Simulation summary

According to HSE06-D3(BJ)//r²SCAN+rVV10 with a ωB97M-V cluster correction, the etch step (*O)3Si(NH2) + HCl(g) → (*O)3SiCl + NH3(g) (HCl replacing NH2) on (101) surface of α-cristobalite SiO2 with a single-silanol density of 4.9 nm⁻² (1.63 nm² slab model) (remark: not checked against measurements) has an energy of the separated products relative to the separated reactants of -0.19 eV, an adsorbed product complex energy with respect to the isolated reactants of -0.40 eV and an E_des of the gaseous product of 0.21 eV.
According to r²SCAN with semicore states, a Ga atom (bonded to 5 O at 1.81 to 2.11 Å) in glassy Ga2O3 (pristine structure from quench run 1) (remark: such values missed their lab check; a learned potential made the glass) has a C_Q (e²qQ/h) of ⁷¹Ga of 23.0 MHz.
According to r²SCAN-D4//ωB97X-D3(BJ), the gas-phase dissociative ionization e⁻ + SiHMe(OEt) → SiHMe⁺ + OEt + 2 e⁻ (remark: not checked against measurements; a structure keeps a stray imaginary mode) has a thermochemical threshold at 0 K of 11.93 eV.
At the r²SCAN+rVV10 level, an inhibitor layer of butanal (bound by butanal → C4H8O*) on amorphous Al2O3 with 7.2 OH per nm² (1.11 nm² cell, 0.9 molecules per nm²) (remark: one patch of a glass that a learned potential made; the slab has a lower form; this layer may not form) shows a fractional coverage based on van der Waals radii of 0.27, a diameter of the widest gap between adsorbed molecules of 7.6 Å and a mean height of the topmost atoms of the molecules above the surface of 3.4 Å.
According to r²SCAN+rVV10//rev-vdW-DF2, Ti(CH3NCH2)(N(CH3)2)2Cp adsorbed on Al-terminated γ-TiAl(110) (remark: the same calculation in rev-vdW-DF2 missed its lab check; the slab's lower magnetic state isn't used) has a formation energy relative to Ti(s), CH4(g), NH3(g) and H2(g) of 9.94 eV.
According to HSE06 hybrid DFT, Hf_Mo+V_Te defect complex in free-standing 2H-MoTe2 single layer (remark: such values missed their lab check) has a double acceptor level (−/2−) above Ev of 1.29 eV, a double acceptor level (−/2−) below Ec of 0.28 eV and a vacuum-aligned ε(-1/-2) of -3.93 eV.
At the r²SCAN + T-matrix and Boltzmann transport level, F on As's site in zinc-blende GaAs [F-43m] (charge +2, F relaxed off the site, no free-carrier scattering, 1e20 defects/cm³) (remark: this method missed its lab check on dopants that give free carriers; the defect's scattering is probably a little low) shows a mean phonon relaxation rate due to defect scattering at 0.5 THz of 0.19 ns⁻¹, a mean phonon relaxation rate due to defect scattering at 1 THz of 4.1 ns⁻¹, a mean phonon relaxation rate due to defect scattering at 1.5 THz of 36 ns⁻¹, a mean phonon relaxation rate due to defect scattering at 2 THz of 89 ns⁻¹, a mean phonon relaxation rate due to defect scattering at 3 THz of 85 ns⁻¹ and a mean phonon relaxation rate due to defect scattering at 4 THz of 98 ns⁻¹.
At the transition-state theory on r²SCAN+rVV10 level, the reaction O-[C5H13O2Si]* + Ru(EtCp)2 → O-Ru(EtCp)* + [C5H13O2Si]EtCp* (Ru(EtCp)2 = bis(ethylcyclopentadienyl)ruthenium) at a full inhibitor layer of trimethoxy(propyl)silane (bound by Si(nPr)(OMe)3 + H* → SiC5H13O2* + CH4O; 2.3 per nm²), less one molecule per cell, on hydroxylated monoclinic ZrO2(-111) facet bearing 4.5 bridging OH groups per square nanometer (10 Pa gas pressure, 1.33 nm² cell) (remark: not checked against measurements; with estimated vibrations) shows a log10 of the prefactor of the reaction from the adsorbed state in s⁻¹ at 250 °C of 12.5 and a log10 of the first-order rate constant for reaction of the adsorbed species, in s⁻¹, at 250 °C of -24.3.
According to r²SCAN+rVV10, rutile TiO2 with 1 Al for Ti and 1 interstitial Li in 16 formula units (lowest arrangement found, stress-free, space group Cm) (remark: not checked against measurements; the rutile cell can't hold a distortion that may lower it) has a theoretical energy gap of 2.3 eV.
According to r2SCAN meta-GGA, the Ge(Si)-N(i) associate in diamond cubic silicon (charge 0, Cs symmetry, atom: the defect's N, with 3 Si as neighbours) (remark: further local modes may be missing) has a highest single-atom vibrational wavenumber with all other atoms frozen of 790 cm⁻¹, a second-highest vibrational wavenumber from the single-atom partial Hessian (all other atoms frozen) of 681 cm⁻¹ and a ν̃_E (softest axis, all other atoms fixed) of 269 cm⁻¹.
At the DFT (PBEsol) level, rutile TiO2 with 1 Ti replaced by Al and 1 interstitial hydrogen in a supercell of 8 formula units (most energetically favorable configuration examined, (101) film epitaxially constrained to the MoO2 lattice, symmetry P1, ideal rutile parent-cell axes) (remark: the same calculation in PBEsol on the r2SCAN+rVV10 structure missed its lab check; for one orientation of the dopants) shows a high-frequency dielectric constant along a of 5.69, an ε∞ along b of 5.79 and an optical permittivity ε∞ along c of 7.16.
According to LAK ΔSCF on r²SCAN geometries, an O atom (neighbours Ga at 1.86 Å (which has 5 O), Zn at 1.91 Å (4 O), In at 2.06 Å (5 O); 2.53 Å from the defect) at an O vacancy (charge +2; the missing O was bonded to 1 In and 2 Ga; nearest metals In at 1.8 Å, Ga at 1.9 Å, Ga at 2.2 Å, Ga at 3.5 Å and Zn at 3.7 Å) in amorphous In-Ga-Zn oxide (In:Ga:Zn = 1:2:1) (remark: not checked against measurements; a learned potential made the glass; includes a lasting rearrangement of the glass; without the cell's charged background, about 0.2 eV higher per unit of positive charge) has a ΔBE(O 1s) relative to the O mean in the defect-free film of -0.49 eV.